Task: estimate the transition-state theory on PBEsol result for an adsorbed Cu monomer at a type-B step (triangular microfacet) on Rh(111) (remark: the same calculation in r2SCAN+rVV10 missed its lab check on barriers; only a scale, as the barrier is under 3 kT).
Answer: rate per path of hopping on the terrace (250 °C) 1.1e+11 s⁻¹ and rate per path of hopping on the terrace (400 °C) 2.1e+11 s⁻¹

Task: estimate the transition-state theory on PBEsol with r²SCAN+rVV10's prefactor result for a single Cu adatom at an A-type step on Cu(111) with Bi in every other edge site (remark: the same calculation in r2SCAN+rVV10 missed its lab check on barriers; the adatom is metastable, as it's lower once it enters or rearranges the surface; the added element's arrangement is assumed; only a scale, as the barrier is under 3 kT).
Answer: rate per path of hopping on the terrace (25 °C) 1.3e+11 s⁻¹, rate per path of hopping on the terrace (100 °C) 2.2e+11 s⁻¹, rate per path of hopping on the terrace (250 °C) 4.1e+11 s⁻¹ and rate per path of hopping on the terrace (400 °C) 5.8e+11 s⁻¹